We ran HSE06-D3//r2SCAN+rVV10 on atomic H adsorbed on amorphous Si3N4 with 4.3 F and 4.3 NH per nm² (coverage of 0.86 × 10¹⁴ cm⁻²) (remark: not checked against measurements; one small patch, and a learned potential made the glass; the surface is metastable, as it has a lower form) and found that its adsorption energy (negative if bound) is -0.73 eV and its adsorption energy referenced to half a gas-phase H2 molecule is 1.54 eV.

When a free-standing (110) nanofilm (thickness 3.04 nm) of NiAl [Pm-3m] (15 atomic planes, ordered array of 8.6 N adatoms per nm² on the upper surface, at 300 K, current flow in the [001] direction) is calculated with DFT (r2SCAN) (remark: not checked against measurements; the adsorbed layer is unstable against desorbing as molecules), the ballistic electrical conductance per unit transverse length is 31.6 G₀/nm, the ballistic conductance per unit cross-sectional area is 0.806 ×10¹⁵ S/m², the ballistic conductance per area normalized to the bulk value is 0.816, the CRTA conductivity divided by the bulk value at identical τ is 0.642 and the fraction of the adsorbate-free film's ballistic conductance along the same lattice direction is 0.855.

When the reaction Ga* + 3 F* + DME(g) → Ga vacancy + GaF3(DME)(g) (DME = 1,2-dimethoxyethane) at a top Ga atom (originally bonded to 3 F and 2 O) on F-terminated β-Ga2O3(010) (11.6 F/nm²) (1.37 nm² slab cell) is calculated with HSE06-D3(BJ)//r2SCAN+rVV10 (remark: not checked against measurements; the surface is metastable, as it has a lower form), the ΔE_rxn per atom removed (overall reaction) is 3.00 eV.

When the gas-phase reaction GaCl2(hmds) → GaCl2 + hmds (hmds: bis(trimethylsilyl)amido) is calculated with a collision-limit estimate on ωB97M-V//PBE0-D3(BJ) (remark: not checked against measurements), the maximum possible log10 k∞ at 200 °C, k∞ in s⁻¹ is -21.5, the maximum possible log10 k∞ at 300 °C, k∞ in s⁻¹ is -14.2 and the maximum possible log10 k∞ at 400 °C, k∞ in s⁻¹ is -9.0.

When decohesion between adjacent (0001) planes in MoP [P-6m2] (WC-type lattice, fracture surfaces ending in P and Mo respectively, their top layers 1.59 Å apart in the bulk) is calculated with DFT (r2SCAN), the tensile stress across the cleavage plane when rigidly opened by 1.05 Å is 28.4 GPa, the tensile stress across the cleavage plane when rigidly opened by 1.4 Å is 18.3 GPa, the tensile stress across the cleavage plane when rigidly opened by 1.9 Å is 10.9 GPa, the tensile stress across the cleavage plane when rigidly opened by 2.6 Å is 5.34 GPa and the tensile stress across the cleavage plane when rigidly opened by 3.6 Å is 1.53 GPa.

When a polar o-phase (Pca21) Hf0.5Zr0.5O2 (100) film with 6 layers of metal ions and vacuum on both sides (in-plane cell relaxed, areas from the as-cut cell, no adsorbates, polar axis along [001], Hf and Zr on alternating planes, faces identified by the as-cut polarization) is calculated with one-shot HSE06 on r2SCAN+rVV10 orbitals and geometries (remark: not checked against measurements; the film left that phase as it relaxed, and what it became depends on the search; the k-mesh can miss a band edge), the ionisation energy of the positively polarised face is 9.16 eV, the E_vac − E_VBM at the negative polar surface is 9.17 eV, the EA of the positively polarized surface is 3.40 eV, the EA (negative polar face) is 3.41 eV and the computed band gap E_g (counting any surface states) is 5.76 eV.

We ran rev-vdW-DF2 on GeCl4 adsorbate on a clean TiSi2(001) substrate (C54 phase) (coverage 0.64 per nm², reacted: split into Ge (on Si) and 4 × Cl (on Ti), 4 Ge-Cl bonds opened) (remark: the thin slab distorts; the surface is metastable, as it has a lower form) and found that its d_min(Cl_ads-Ti_surf) is 2.26 Å.

When the (110) APB in FeAl [Pm-3m] (R = 1/2[1-11]) is calculated with PBEsol on r2SCAN geometries (remark: the same calculation in r2SCAN missed its lab check), the fault energy per unit area is 254 mJ/m².

When SiMe3(NHSiMe3) adsorbed on a free sheet of graphene (molecular adsorption, coverage 0.77 nm⁻²) is calculated with r2SCAN+rVV10 (remark: not checked against measurements), the adsorption energy (negative if bound) is -0.52 eV.

We ran PBEsol ΔSCF on r2SCAN geometries on S at the P position (S_P) in cubic InP [F-43m] (charge +1, atom: P with 4 In at 2.54 to 2.58 Å, 4.2 Å from the defect) (remark: such values missed their lab check, which had only other elements; one k-point can split like atoms by about 0.3 eV) and found that its change in phosphorus 2p binding energy from its perfect-crystal value is 0.27 eV.

When Hf0.5Zr0.5O2 (Pca2₁) doped with Si at 6.25% of the cation sublattice (lattice-matched to the polar phase's (001) plane under -2% biaxial strain, own minimum-energy orientation, cation disorder from a single Hf15Zr15Si2O64 SQS) is calculated with DFT (PBEsol) (remark: not checked against measurements), the smallest pseudocubic lattice constant is 4.918 Å, the median of the three pseudocubic lattice parameters is 5.091 Å and the longest edge of the pseudocubic cell is 5.177 Å.

We ran LAK on r2SCAN geometries on an O vacancy (charge +1; the missing O was bonded to 4 In; nearest metals In at 1.8 Å, In at 2.1 Å, In at 2.2 Å, In at 2.6 Å and In at 3.6 Å) in a-In–Ga–Zn–O with cation ratio In:Ga:Zn = 4:1:1 (remark: not checked against measurements; a learned potential made the glass; this form is never the stable one in HSE06) and found that its square root of the second central moment of the full EPR spectrum due to In, Ga and H hyperfine interactions is 205.7 mT, its rms width of the whole ESR spectrum from In, Ga and H hyperfine coupling with the dominant nucleus omitted is 62.8 mT and its effective fraction of the ~170-atom cell over which the spin is delocalised (participation ratio) is 0.063.

When the ligand transfer F* + BCl3 → Cl* + BFCl2, which hands Cl to a top Al atom (originally bonded to 5 F) on α-AlF3(01-12) at its fivefold-coordinated site (1.92 nm² slab cell) is calculated with transition-state theory on HSE06-D3(BJ)//r2SCAN+rVV10 (remark: r2SCAN+rVV10 missed its lab check on barriers; a lower path may exist; the products lie above the transition state; the saddle may be that of another motion), the log10 of the reaction rate per free site (s⁻¹) from the gas at 1 Torr and 250 °C is 4.4, the log10 of the reaction rate per free site (s⁻¹) from the gas at 1 Torr and 350 °C is 3.8, the common logarithm of the elementary-step rate constant in s⁻¹ at 150 °C, referenced to the adsorbed state is 6.8, the common logarithm of the elementary-step rate constant in s⁻¹ at 250 °C, referenced to the adsorbed state is 8.0 and the common logarithm of the elementary-step rate constant in s⁻¹ at 350 °C, referenced to the adsorbed state is 8.8.

When Na_i diffusion in cubic Y2O3 (path: the lowest for long-range travel, charge +1) is calculated with DFT (PBEsol) (remark: a rival form or path lies close; not checked against measurements), the migration volume (positive if pressure raises the barrier) is 3.6 Å3, the minimum ∂E_m/∂ε_biax over orientations, (001) plane, tensile strain positive is -50 meV/%, the strain derivative of the migration barrier for biaxial strain in the (001) plane (tensile positive), maximum over orientations is -10 meV/%, the minimum strain derivative of the migration barrier over orientations, uniaxial stress along [110] (tensile strain positive) is -59 meV/% and the upper limit over orientations of the slope of hopping barrier versus tensile strain, uniaxial loading along [110] is 38 meV/%.

We ran LAK on r2SCAN geometries on an In atom (neighbours O at 2.11, 2.11, 2.19, 2.21, 2.23 and 2.59 Å; nearest metal Zn at 2.94 Å; 4.19 Å from the defect) at an O vacancy (charge +1; the missing O was bonded to 2 In and 1 Ga; nearest metals In at 1.7 Å, In at 2.1 Å, Ga at 2.1 Å, Ga at 3.2 Å and Zn at 3.4 Å) in a-In–Ga–Zn–O with cation ratio In:Ga:Zn = 2:1:2 (remark: not checked against measurements; a learned potential made the glass; it may ionize in a larger cell; the isotropic part lacks core polarization; this form is never the stable one in HSE06) and found that its a_iso(¹¹⁵In) is 34.0 MHz, its ¹¹⁵In HFCC (smallest-magnitude principal component) is 33.4 MHz, its principal ¹¹⁵In hyperfine coupling constant of intermediate magnitude is 33.7 MHz and its principal value of A(¹¹⁵In) with the largest magnitude is 35.0 MHz.

We ran a collision-limit estimate on ωB97M(2)//PBE0-D3(BJ) on the gas-phase reaction In(NEt2) → In + NEt2 (remark: not checked against measurements; spin-orbit coupling is treated only roughly) and found that its maximum possible log10 k∞ at 200 °C, k∞ in s⁻¹ is -10.8, its maximum possible log10 k∞ at 300 °C, k∞ in s⁻¹ is -6.0 and its maximum possible log10 k∞ at 400 °C, k∞ in s⁻¹ is -2.7.